We ran r2SCAN on HSE06 geometries on Hg_Hf in monoclinic hafnium oxide (charge -3, spin 1/2, about C1 symmetry, nucleus: O with 2 Hf at 1.93 to 2.01 Å and 1 Hg at 2.28 Å, 2.28 Å from the atom with the most spin) (remark: this charge is never the stable one; in a test radical the isotropic part was over 25% off the all-electron value) and found that its isotropic ¹⁷O hyperfine coupling a is -77.6 MHz and its axial ¹⁷O hyperfine coupling b (A∥ = a + 2b) is -7.01 MHz.
When a single Zr adatom at a close-packed step of fcc Co(100) is calculated with transition-state theory on r2SCAN+rVV10 with RPBE's prefactor (remark: this method missed its lab check on barriers; only a scale, as the barrier is under 3 kT), the rate per path of hopping along the step's foot (100 °C) is 7.7e+10 s⁻¹, the rate per path of hopping along the step's foot (250 °C) is 1.8e+11 s⁻¹ and the rate per path of hopping along the step's foot (400 °C) is 2.8e+11 s⁻¹.
When the dissociation of adsorbed SiHCl3 into adsorbed SiHCl2 and Cl on the F-covered, Si-terminated Mo3Si(110) surface (14.8 F nm⁻²) (1.35 nm² cell) is calculated with RPBE//rev-vdW-DF2 (remark: the layer has a lower arrangement that the search missed; the barrier may be too high, as the path starts above the reactants' lowest state; the surface itself rearranges; counts from the reactant's rearranged layer; the top may be too high, as its layer is in a higher form than the reactant's; may include a further rebuilding of the surface; a lower path may have been missed), the energy of the transition state relative to the gas-phase reactant is 5.16 eV.
When the Ge_Al–Zn_Al center in 2H-aluminum nitride (charge -1, spin 1/2, about C1 symmetry, nucleus: N with 3 Al at 1.87 to 1.89 Å and 1 Ge at 2.00 Å, 2.0 Å from the atom with the most spin) is calculated with PBEsol on HSE06 geometries (remark: this charge is never the stable one), the isotropic ¹⁴N hyperfine coupling a is 68.6 MHz, the axial ¹⁴N hyperfine coupling b (A∥ = a + 2b) is 4.56 MHz, the quadrupole coupling eQVzz/h of ¹⁴N is 1.53 MHz and the net spin on the atom (in its Voronoi cell) is 0.115 electrons.
When an In dangling bond (backed by two As and one O) with added OH near the interface of Al2O3 on In-terminated InAs(001) (0.5 Å into the InAs from interface 2, the lower cation-terminated (001) face of InAs against Al2O3) is calculated with HISS (remark: one site in one model; the site was built around H, so may be tight; a lower structure may be missing; the passivant also bonds to other atoms; not checked against measurements), the binding energy (positive if bound) relative to a free OH radical (charge 0 before and after) is 4.26 eV.
When the N_P–V_P center in cubic indium phosphide (F-43m) (charge 0, spin 1/2, about C1 symmetry, nucleus: N with 4 In at 2.22 to 2.25 Å, part of the defect, 2.25 Å from the atom with the most spin) is calculated with r2SCAN on HSE06 geometries (remark: this charge is never the stable one; in a test radical the isotropic part was over 25% off the all-electron value), the isotropic ¹⁴N hyperfine coupling a is 46.6 MHz and the axial ¹⁴N hyperfine coupling b (A∥ = a + 2b) is 3.47 MHz.
When the Ca_Ga–V_N center in wurtzite gallium nitride (P6_3mc) (charge +1, spin 1/2, about Cs symmetry, nucleus: Ga with 3 N at 1.88 to 1.90 Å, with the most spin, mean of 2 alike) is calculated with hybrid DFT (HSE06) (remark: the isotropic part lacks core polarization), the isotropic ⁶⁹Ga hyperfine coupling a is 107 MHz and the axial ⁶⁹Ga hyperfine coupling b (A∥ = a + 2b) is 34.9 MHz.
We ran ωB97X-D3(BJ) on the protonolysis reaction SiBr4(g) + HN(CH3)2(g) → SiBr3N(CH3)2(g) + HBr(g) and found that its reaction entropy at 298 K and 1 bar is -3.1 J/(mol K) and its zero-point contribution to the reaction enthalpy is -11.5 kJ/mol.
We ran r2SCAN+rVV10 on the band of the Si-Si stretch of SiH bonded to two Cl and Si (mixed with the motion of the slab's own bonds; symmetric Si-Cl stretch of Cl bonded to Si; one mode per cell) at the reacting site after the step SiHCl3(g) → SiHCl2* + Cl* (at the two atoms of one dimer (bare Si and bare Si)) on otherwise Cl-covered Si(001)-2×1 (2.4 nm² cell) (remark: the product may have lower forms; less sure, as it couples to atoms that were held) and found that its share of the named motion in the band is 43 %.
We ran DD-r2SCAN on Ge on Ga's site next to Zn on Ga's site in beta-Ga2O3 (C2/m) (in its lowest form at each charge) (remark: not checked against measurements) and found that its transition level above valence band (+1/0) is 1.43 eV, its pressure coefficient of the transition level's height above the valence band (+1/0) is -11 meV/GPa and its pressure coefficient of the transition level's depth below the conduction band (+1/0) is 55 meV/GPa.
We ran ωB97M-V/SMD//B3LYP-D4 on the HF + H3O⁺ etching of the P-O bond of PO(OH)2-OPO(OH)2, a cluster model of phosphosilicate glass, in water (3 further explicit waters, etchant at 1 mol/L, its parts already together, associative path) (remark: this method missed its lab check) and found that its electronic energy of the first intermediate relative to the separated reactants (adduct) is -28.1 kJ/mol.
We ran r2SCAN+rVV10 on the ligand transfer F* + Hacac → acac* + HF, which hands acac to a top Ga atom (originally bonded to 5 F) on GaF3 in the amorphous phase (1.39 nm² cell) (remark: one site of one small amorphous model) and found that its zero-point correction to the activation barrier (from the adsorbed state) is -0.07 eV, its zero-point correction to the transition-state energy (relative to the separated reactants) is -0.04 eV and its zero-point correction to the adsorption energy before reaction is 0.03 eV.
When the reaction iPr-amd* → CH3CH(CH3)NCCH3* + CH3CH(CH3)N* on Co/Si-terminated CoSi2(110) (iPr-amd: N,N'-diisopropylacetamidinate) is calculated with rev-vdW-DF2, the C-N distance in the transition state (breaking bond) is 1.94 Å, the magnitude of the transition state's imaginary frequency (rigid slab) is 289 cm-1, the net Bader charge on the adsorbate in the transition state is -1.54 e and the zero-point correction to the forward barrier is -0.10 eV.
When As on Ga's site in zinc-blende GaP (F-43m) (charge -1, spin 1/2, about C3v symmetry, nucleus: P with 3 Ga at 2.32 Å, 3.17 Å from the atom with the most spin) is calculated with hybrid DFT (HSE06) (remark: the isotropic part lacks core polarization), the isotropic ³¹P hyperfine coupling a is 110 MHz and the axial ³¹P hyperfine coupling b (A∥ = a + 2b) is 5.93 MHz.
We ran DFT (r2SCAN) on chlorine interstitial (Cl_i) in a-In-Ga-Zn-O with In:Ga:Zn = 5:1:3 (mean over sites) (remark: a learned potential made the glass; not checked against measurements; a lower hop is often missed; one hop doesn't show how mobile it is) and found that its lowest single-hop barrier (charge -1, Cl moves to another place) is 1.50 eV.
When the reaction Cr(acac)2* + F* + Hacac(g) → Cr(acac)3* + HF(g) at a top Cr atom (originally bonded to 5 F) on CrF3(01-12) at its fivefold site (1.27 nm² cell) is calculated with rev-vdW-DF2//r2SCAN+rVV10 (remark: not checked against measurements; a state may be metastable; crowded by its periodic images; its electronic state is in doubt), the reaction energy of the ligand's uptake is 1.64 eV.
We ran r2SCAN+rVV10 on TiO2 in the rutile structure with Ga on 1 of the Ti sites and Cl on 1 of the O sites in 16 formula units (lowest arrangement found, stress-free, space group Cm, the ideal rutile cell's axes a ≤ b) (remark: not checked against measurements; the rutile cell can't hold a distortion that may lower it; undoped rutile TiO2 comes out much too soft; includes local shifts around the defects) and found that its mean polar displacement of Ti along a is 0.072 Å, its mean polar displacement of Ti along b is 0.072 Å and its mean polar displacement of Ti along c is 0.013 Å.
When a Ga atom (bonded to 4 O; to 5 O without the defect; 4.00 Å from the defect) at an O vacancy (charge 0; the missing O was bonded to 2 In and 1 Ga; nearest metals In at 1.7 Å, In at 1.9 Å, Ga at 2.0 Å, In at 3.6 Å and In at 3.8 Å) in a-In-Ga-O (cation ratio In:Ga = 2:1) is calculated with HSE06 on r2SCAN geometries (remark: such values missed their lab check; a learned potential made the glass), the quadrupole coupling C_Q of ⁷¹Ga is 23.0 MHz.
When the first transition state in the aqueous cleavage of the Nb-N bond of NbO(OH)2-NHNbO(OH)2 (a cluster model of the oxidised surface of a nitride of Nb) by HF2⁻ (3 further explicit waters, etchant at 1 mol/L, a path on which the metal first binds the new group; at this point: Nb-F forms) is calculated with ωB97M-V/SMD//B3LYP-D4, the Nb-F Wiberg bond order (forming bond) is 0.07.
We ran DFT (r2SCAN) on an ordered alloy with C on 1 of 16 Ge sites in Ge (Fd-3m) (neutral Ge15C cell of symmetry F-43m, in tension along [111], other stresses relaxed) and found that its true tensile stress (at 15% tensile strain) is 11.6 GPa, its true tensile stress (at 17.5% tensile strain) is 11.6 GPa and its true tensile stress (at 20% tensile strain) is 11.3 GPa.
When the SeMoS/SMoSe bilayer of Janus MoSSe in the AbA BcB configuration (at +4% biaxial strain, sites lettered from the bottom, anions in capitals) is calculated with r2SCAN+rVV10 (remark: not checked against measurements), the interlayer spacing between the facing atomic planes is 3.003 Å, the electrostatic potential step (vacuum above minus below) is -75.4 mV, the interlayer shear mode of rigid layers is 19.8 cm-1, the interlayer breathing mode of rigid layers is 33.8 cm-1, the splitting of the top two valence bands at K is 78 meV and the mean electrostatic potential at the upper layer's atoms minus the lower's is -74.5 mV.
We ran hybrid DFT (HSE06) on Be on Si's site next to Mg on Si's site in 4H-SiC (P63mc) (4H polytype, charge 0, spin 1, on the hexagonal site of Si and the hexagonal site of Si, about C1 symmetry, nucleus: Si with 4 C at 1.84 to 1.90 Å, 1.87 Å from the atom with the most spin) (remark: may be spin-contaminated; the isotropic part lacks core polarization) and found that its principal ²⁹Si hyperfine value (smallest in size) is 14.2 MHz, its principal ²⁹Si hyperfine value (middle in size) is 17.9 MHz and its principal ²⁹Si hyperfine value (largest in size) is 19.2 MHz.
When the Sc_Hf–W_Hf center in HZO (Pc) (polar orthorhombic phase, Hf and Zr in alternate (001) planes, charge +1, atom: Sc with 7 O at 2.05 to 2.38 Å, part of the defect) is calculated with r2SCAN ΔSCF (remark: such values missed their lab check, which had only other elements), the core-level Sc 2p binding-energy shift (relative to Sc on Hf's site at charge -1) is 0.38 eV, the initial-state part of the Sc 2p shift (relative to Sc on Hf's site at charge -1) is 0.38 eV and the final-state (screening) part of the Sc 2p shift (relative to Sc on Hf's site at charge -1) is 0.00 eV.
When H–O bond cleavage in adsorbed OH, leaving H* and O*, on HfN(100) with mixed Hf/N termination is calculated with optB88-vdW//rev-vdW-DF2 (remark: the same calculation in rev-vdW-DF2 missed its lab check; the barrier may be too low, as DFT didn't follow the whole path), the activation barrier from the adsorbed reactant is 1.49 eV.
We ran HSE06 ΔSCF on r2SCAN geometries on an O atom (of a hydroxyl; neighbours Ga at 2.00 Å (which has 5 O), In at 2.17 Å (6 O), In at 2.43 Å (5 O); H at 0.981 Å; 0.98 Å from the defect) at an O vacancy holding two H (charge +2; as one H on metal and a hydroxyl; the missing O was bonded to 3 Ga; nearest metals Ga at 1.9 Å, Ga at 2.2 Å, Ga at 2.3 Å, In at 3.5 Å and Ga at 3.7 Å) in a-In-Ga-O (cation ratio In:Ga = 1:5) (remark: a learned potential made the glass; without the cell's charged background, about 0.2 eV higher per unit of positive charge) and found that its core-level O 1s binding-energy shift (relative to its element's mean in the defect-free film) is 1.38 eV.
We ran r2SCAN+rVV10 on the etch step (*N)3SiF + HF(g) → (*N)2SiF2 + *NH (HF breaking the Si-N back bond) on β-Si3N4(10-10) with 4.5 NH2 and 4.5 NH per nm² (1.32 nm² cell) (remark: charges from the smooth valence density) and found that its total Bader charge of the atoms that came from the gas (at the transition state) is -0.21 e and its total Bader charge of the atoms that came from the gas (with the products adsorbed) is -0.41 e.
We ran PBEsol ΔSCF on r2SCAN+rVV10 geometries on a C atom (bonded to 2 F and C) of intact adsorbed hexafluorobutadiene on ZrO2(-111) (monoclinic, clean surface) (coverage 0.75 per nm²) (remark: its lab check passed, but had no case like this; at best metastable, as a reacted form is lower) and found that its core-level C 1s binding energy (from the vacuum level of the adsorbate-free surface, calibrated to one measured line) is 294.44 eV.
We ran a mean-field microkinetic model on rev-vdW-DF2 (worse than guessing on published processes) on thermal atomic layer deposition of IrAl from IrCl(CO)3 followed by Al(C2H5)3 on the mixed Al/Ir-terminated IrAl(110) surface (doses: 10 Pa for 2 s then 100 Pa for 10 s, with 5 s purges) (remark: this model missed its lab check; growth from the precursor alone may be false; the model has no sink for the precursor's carbon, so any that stays limits growth; saturation is unsure, as dense layers rebuild the surface; by-products leave only because the model's crowding weakens their binding; self-limited growth, off the film's composition, with solid C favoured; the amount may depend on the film's assumed reach) and found that its net Al growth per cycle (300 °C) is 8.2 atoms/nm².
We ran transition-state theory with Eckart tunneling on ωB97M-V//ωB97X-D3(BJ) on the protonolysis reaction TaH(CH3)2Cl2(g) + H2(g) → TaH2(CH3)Cl2(g) + CH4(g) (remark: this method missed its lab check on rates) and found that its log10 of the reaction probability per collision (100 °C, high-pressure limit) is -17.0, its log10 of the reaction probability per collision (200 °C, high-pressure limit) is -14.2, its log10 of the reaction probability per collision (300 °C, high-pressure limit) is -12.4 and its log10 of the reaction probability per collision (400 °C, high-pressure limit) is -11.2.
When the CH3CH(CH2)NC(CH2)NCH(CH3)CH3–NiSi(010) adsorption system (nickel/silicon surface termination, Miller indices in the b < a < c setting) is calculated with rev-vdW-DF2 (remark: the surface itself rearranges), the shortest bond from adsorbate C to surface Ni is 2.20 Å, the shortest bond from adsorbate N to surface Si is 1.78 Å, the shortest bond from adsorbate C to surface Si is 1.91 Å, the longest C-C bond length within the adsorbate is 1.54 Å and the longest C-N bond length within the adsorbate is 1.49 Å.
We ran hybrid DFT (HSE06) on C_O-H complex near the a-SiO2/a-InGaZnO4 interface (2.5 Å into the amorphous InGaZnO4 from interface 2) (remark: one site in one model) and found that its net spin moment (charge state +2) is 1 μB and its largest Hirshfeld spin of one atom, on C (charge state +2) is 0.41 μB.
When a freestanding 1.24-nm-thick (111)-oriented thin film of titanium disilicide (Fddd) (with a the shortest axis and c the longest, 20 atomic layers, both faces Si-terminated and cut 0.28 Å above the next Si layer, with 4.4 H atoms/nm² adsorbed in an ordered layer on the top face) is calculated with RPBE on rescaled r2SCAN geometries (remark: not checked against measurements; for the clean film: partly reconstructed from the ideal cut), the adsorption energy per H atom (against ½ H2, negative if bound, without zero-point energy) is -0.16 eV.